amorphous oxide of Ga and Zn in the atomic ratio 1:5, Zn atom (bonded to 4 O; 3.44 Å from the defect) at an O vacancy (charge +2; the missing O was bonded to 1 Ga and 3 Zn; nearest metals Zn at 2.3 Å, Zn at 2.4 Å, Zn at 2.5 Å, Ga at 3.1 Å and Zn at 3.4 Å) / LAK on r2SCAN geometries (remark: such values missed their lab check; a learned potential made the glass; includes a lasting rearrangement of the glass) / quadrupole coupling C_Q of ⁶⁷Zn -22.3 MHz
amorphous 5:1:6 indium-gallium-zinc oxide, Zn atom (bonded to 5 O; 3.98 Å from the defect) at an O vacancy holding two H (charge 0; as two H on metals; the missing O was bonded to 4 Zn; nearest metals Zn at 1.9 Å, Zn at 1.9 Å, Zn at 1.9 Å, Zn at 2.2 Å and Ga at 3.5 Å) / LAK on r2SCAN geometries (remark: such values missed their lab check; a learned potential made the glass; the sign means little, as η is near 1) / quadrupole coupling C_Q of ⁶⁷Zn -19.4 MHz
amorphous oxide of In and Zn in the atomic ratio 1:5, Zn atom (bonded to 4 O; 3.93 Å from the defect) at an O vacancy holding two H (charge +2; as one H on metal and a hydroxyl; the missing O was bonded to 2 In and 2 Zn; nearest metals Zn at 1.9 Å, Zn at 1.9 Å, In at 2.6 Å, In at 2.9 Å and Zn at 3.3 Å) / HSE06 on r2SCAN geometries (remark: such values missed their lab check; a learned potential made the glass) / quadrupole coupling C_Q of ⁶⁷Zn -7.8 MHz
amorphous Ga-Zn oxide (Ga:Zn = 1:1), Zn atom (bonded to 4 O; 3.78 Å from the defect) at an O vacancy with one H 4.0 Å away (charge -1; as H on metal; the missing O was bonded to 2 Ga and 2 Zn; the metals nearest to the vacant site are Ga at 1.3 Å, Zn at 1.8 Å, Zn at 2.1 Å, Zn at 3.2 Å and Zn at 3.4 Å) / r2SCAN (remark: such values missed their lab check; a learned potential made the glass; metals trap two of the electrons) / quadrupole coupling C_Q of ⁶⁷Zn 17.0 MHz / field-gradient asymmetry η 0.70
amorphous oxide of Ga and Zn in the atomic ratio 1:2, Zn atom (bonded to 4 O at 1.90 to 2.02 Å), defect-free, quenched sample 4 / r2SCAN (remark: such values missed their lab check; a learned potential made the glass) / quadrupole coupling C_Q of ⁶⁷Zn 28.2 MHz / field-gradient asymmetry η 0.38
amorphous In-Zn oxide (In:Zn = 1:3), Zn atom (bonded to 5 O at 1.96 to 2.13 Å), defect-free, quenched sample 7 / HSE06 on r2SCAN geometries (remark: such values missed their lab check; a learned potential made the glass; the sign means little, as η is near 1) / quadrupole coupling C_Q of ⁶⁷Zn 10.5 MHz
amorphous 3:2:1 indium-gallium-zinc oxide, Zn atom (bonded to 4 O; to 5 O without the defect; 2.50 Å from the defect) at an O vacancy with one H 2.3 Å away (charge -1; as H on metal; the missing O was bonded to 2 In and 2 Ga; the metals nearest to the vacant site are In at 1.8 Å, Ga at 2.2 Å, In at 2.4 Å, Ga at 2.4 Å and In at 2.8 Å) / r2SCAN (remark: such values missed their lab check; a learned potential made the glass; metals trap two of the electrons, and in HSE06 such forms are almost never as stable as charge +1) / quadrupole coupling C_Q of ⁶⁷Zn 18.8 MHz / field-gradient asymmetry η 0.77
amorphous 2:1:3 indium-gallium-zinc oxide, Zn atom (bonded to 4 O; 2.70 Å from the defect) at an O vacancy holding two H (charge +2; as one H on metal and a hydroxyl; the missing O was bonded to 1 Ga and 3 Zn; nearest metals Zn at 1.9 Å, Zn at 2.0 Å, Zn at 2.3 Å, Ga at 3.1 Å and Zn at 3.4 Å) / HSE06 on r2SCAN geometries (remark: such values missed their lab check; a learned potential made the glass) / quadrupole coupling C_Q of ⁶⁷Zn -22.4 MHz